Within ωB97M-V//r2SCAN+rVV10, tetrakis(dimethylamido)titanium adsorbed on a-TiO₂ with an OH site density of 4.1 sites/nm² (slab cell with a surface area of 1.46 nm²) (remark: not checked against measurements; one patch of a glass that a learned potential made) is found to have a molecular adsorption energy (negative if bound) of -1.97 eV.

Trimethylaluminium adsorbed on a full inhibitor layer of acetic acid (bound by AcOH → C2H3O2* + ½ H2; 7.6 per nm²), less one molecule per cell, on bare Ru(0001) (1.57 nm² cell) was studied in rev-vdW-DF2//r2SCAN+rVV10 (remark: not checked against measurements; the inhibitors move aside, over an unknown barrier), where its molecular adsorption energy (negative if bound) equals -0.54 eV.

Within optB88-vdW//r2SCAN+rVV10, bis(ethylbenzene)molybdenum adsorbed on a full inhibitor layer of butylphosphonic acid (bound by BuPO3H2 + OH* → PC4H10O3* + H2O; 5.4 per nm²) on a-Al₂O₃ with an OH site density of 7.2 sites/nm² (slab cell with a surface area of 1.11 nm²) (remark: not checked against measurements; crowded by its periodic images; one patch of a glass that a learned potential made; the reference layer relaxed to a lower form; the slab has a lower form) is found to have a molecular adsorption energy (negative if bound) of -1.10 eV.

Within optB88-vdW//r2SCAN+rVV10, tetrakis(dimethylamido)zirconium adsorbed on a full inhibitor layer of (dimethylamino)trimethylsilane (bound by SiMe3(NMe2) → SiC5H14N* + ½ H2; 2.0 per nm²) on bare W(110) (1.48 nm² cell) (remark: not checked against measurements) is found to have a molecular adsorption energy (negative if bound) of -0.90 eV.

Within HSE06-D3(BJ)//r2SCAN+rVV10, (ethylcyclopentadienyl)(pyrrolyl)ruthenium adsorbed on a full inhibitor layer of bis(dimethylamino)dimethylsilane (bound by SiMe2(NMe2)2 + H* → SiC4H12N* + C2H7N; 0.7 per nm²) on methylated amorphous SiO₂ as a model for SiOCH, with 2.8 Si–CH₃ nm⁻² and 1.4 OH nm⁻² (slab cell with a surface area of 1.45 nm²) (remark: not checked against measurements; one patch of a glass that a learned potential made; the slab may have a lower form) is found to have a molecular adsorption energy (negative if bound) of -0.80 eV.

Within optB88-vdW//r2SCAN+rVV10, MoO2Cl2 adsorbed on a full inhibitor layer of CF3COOH (bound by CF3COOH + NH2* → C2O2F3* + NH3; 3.4 per nm²) on amorphous Si₃N₄ with surface densities of 4.3 NH₂ and 4.3 NH per nm² (slab cell with a surface area of 1.16 nm²) (remark: not checked against measurements; one patch of a glass that a learned potential made; the slab has a lower form) is found to have a molecular adsorption energy (negative if bound) of -0.83 eV.

Within optB88-vdW//r2SCAN+rVV10, phenylphosphonic acid adsorbed on bare Cu(111) (0.88 nm² cell) (remark: not checked against measurements) is found to have a molecular adsorption energy (negative if bound) of -1.22 eV.

Bis(cyclopentadienyl)ruthenium adsorbed on TiN(111), with a full layer of O in the places of the next N, and H on one O in three (0.93 nm² cell) was studied in optB88-vdW//r2SCAN+rVV10 (remark: not checked against measurements), where its molecular adsorption energy (negative if bound) equals -1.02 eV.